Calculated properties

According to r2SCAN+rVV10, the (10-17) surface of thallium bismuth diselenide (TlBiSe2) [R-3m, no. 166] has a surface energy of 0.39 J m-2. According to r2SCAN+rVV10, the (10-10) surface of BaPtSe3 [P63/mmc, no. 194] has a surface energy of 0.39 J m-2. At the r²SCAN level, the (201) surface of tetragonal palladium monoxide [P42/mmc, no. 131] shows a surface energy of 1.35 J m-2. Experiment gives CaO (Fm-3m) a mean surface energy of 1.31 J/m² (298 K, surface enthalpy). According to r²SCAN, the (201) surface of calcia (CaO) [Cmmm, no. 65] has a surface energy of 0.57 J m-2. At the r²SCAN level, the (101) surface of Li2NiOsIr4 [Pmm2, no. 25] (spin polarization neglected) shows a surface energy of 2.22 J m-2. At the r²SCAN level, the (111) surface of CsAgGe2Cl6 [Pa-3, no. 205] shows a surface energy of 0.11 J m-2. At the r²SCAN level, the (0001) surface of ScIrS3 [R-3, no. 148] shows a surface energy of 0.29 J m-2. According to r2SCAN+rVV10, the (11-1) surface of AlSbB2O6 [C2/c] has a surface energy of 0.44 J m-2.